Calculated properties

- reaction Mo(N(CH3)2)4(g) + 8/3 NH3(g) → Mo(s) + 10/3 N2(g) + 8 CH4(g): RPBE//rev-vdW-DF2 (remark: this method missed its lab check, putting depositions too far uphill) electronic reaction energy -5.57 eV, reaction free energy with each gas at 1 bar (200 °C) -11.29 eV, reaction free energy with each gas at 1 bar (300 °C) -12.33 eV, reaction free energy with each gas at 1 bar (400 °C) -13.36 eV
- reaction Ru(dmpd)2(g) + 14 NH3(g) → Ru(s) + 14 HCN(g) + 25 H2(g), dmpd: 2,4-dimethylpentadienyl: r²SCAN+rVV10//rev-vdW-DF2 (remark: this method missed its lab check, putting depositions too far uphill) electronic reaction energy 34.57 eV, reaction free energy with each gas at 1 bar (200 °C) 13.46 eV, reaction free energy with each gas at 1 bar (300 °C) 10.24 eV, reaction free energy with each gas at 1 bar (400 °C) 6.97 eV
- reaction 1/2 [RhCl(CO)2]2(g) + 1/4 N2H4(g) → Rh(s) + 2 CO(g) + 1/4 N2(g) + HCl(g): optB88-vdW//rev-vdW-DF2 (remark: this method missed its lab check, putting depositions too far uphill) electronic reaction energy 1.54 eV, reaction free energy with each gas at 1 bar (200 °C) -0.34 eV, reaction free energy with each gas at 1 bar (300 °C) -0.68 eV, reaction free energy with each gas at 1 bar (400 °C) -1.02 eV